Computed values

amorphous InGaZnO4 of low density (5.24 g/cm³), O atom (bonded to 2 Ga and 1 Zn; 3.39 Å from the defect) at interstitial H (charge -1; as a hydroxyl; nearest metals Ga at 2.6 Å, In at 2.7 Å, In at 2.7 Å, In at 2.9 Å and Zn at 3.0 Å) by LAK on r2SCAN geometries (remark: such values missed their lab check; a learned potential made the glass; metals trap two of the electrons, and in HSE06 such forms are almost never as stable as charge +1; includes a lasting rearrangement of the glass) => C_Q(¹⁷O) 4.88 MHz